Calculated properties

| compound | space group | case | method | calculated electronic band gap [eV] |
|---|---|---|---|---|
| MoZn3 | P4/mmm | at the lattice parameters of TaZn3 | PBEsol | 0.00 |